Calculated properties

We ran PBE on tetragonal Sr2RuZrO6 [I4/m, #87] and found that its density of states at the Fermi energy is 0.260 states/eV per atom, its spin polarisation in the vicinity of the Fermi level is -100 % and its maximum atom-resolved spin moment is 1.456 μB.
We ran r²SCAN+rVV10 on hexagonal CrBN2 [P-6m2, #187] and found that its density of states at the Fermi energy is 0.381 states/eV per atom, its average Fermi velocity is 4.187 10⁵ m/s, its spin polarisation in the vicinity of the Fermi level is -37.05 % and its maximum atom-resolved spin moment is 2.080 μB.
We ran PBE on hexagonal TiS2 [P63/mmc, #194] (at 4 GPa) and found that its density of states at the Fermi energy is 0.297 states/eV per atom.
We ran PBEsol on trigonal Cd3S2Se [P-3m1, #164] (+1.5% biaxial strain in the (10-10) plane) and found that its density of states at the Fermi energy is 0.115 states/eV per atom, its strain energy per atom is 3.562 meV per atom and its average in-plane stress (tensile positive) is 1.813 GPa.
We ran PBE on hexagonal GeSb [P63/mmc, #194] and found that its density of states at the Fermi energy is 0.440 states/eV per atom and its average Fermi velocity is 8.384 10⁵ m/s.
When layered LiNiO2 [R-3m, #166] is calculated with PBEsol, the density of states at the Fermi energy is 0.557 states/eV per atom, the spin polarisation in the vicinity of the Fermi level is 100 % and the maximum atom-resolved spin moment is 0.736 μB.
When orthorhombic TiTaO4 [Cmmm, #65] is calculated with PBE, the density of states at the Fermi energy is 0.528 states/eV per atom, the spin polarisation in the vicinity of the Fermi level is 66.25 %, the maximum atom-resolved spin moment is 0.508 μB and the energy relative to the Cmc21 phase is -141.7 meV per atom.
When CoNiSi4 [R-3m] (-0.75% uniaxial strain along [11-20]) is calculated with optB88-vdW, the density of states at the Fermi energy is 0.196 states/eV per atom.
We ran revTPSS on cubic Lu3ScAg4 [Im-3m, #229] and found that its density of states at the Fermi energy is 0.582 states/eV per atom.
We ran r2SCAN on monoclinic In4Sb3I3 [P2/m, #10] (-2.25% biaxial strain in the (001) plane, other dimensions held) and found that its density of states at the Fermi energy is 0.272 states/eV per atom.
When tetragonal ordered Ba0.5Sr0.5TaO3 [P4/mmm, #123] is calculated with RPBE (remark: doubtful: the k-mesh, or the interpolation on it, may be too coarse), the density of states at the Fermi energy is 0.241 states/eV per atom.
When NbMn [Cmmm] is calculated with LDA, the density of states at the Fermi energy is 1.221 states/eV per atom, the average Fermi velocity is 3.568 10⁵ m/s, the spin polarisation in the vicinity of the Fermi level is 31.52 % and the maximum atom-resolved spin moment is 0.472 μB.
When CdAuSb [P4/nmm] (at 4 GPa) is calculated with vdW-DF-cx, the density of states at the Fermi energy is 0.240 states/eV per atom.
We ran r²SCAN+rVV10+SOC on monoclinic NiIrSi2 [P21, #4] (at 12 GPa) and found that its density of states at the Fermi energy is 0.312 states/eV per atom.
We ran PBE on tetragonal RuNiAl2 [P4/mmm, #123] (+2.4% uniaxial strain along [001]) and found that its density of states at the Fermi energy is 0.345 states/eV per atom, its average Fermi velocity is 5.406 10⁵ m/s and its uniaxial stress (tension positive) is 5.286 GPa.
When BiI [F-43m] is calculated with AM05, the density of states at the Fermi energy is 1.345 states/eV per atom and the average Fermi velocity is 3.456 10⁵ m/s.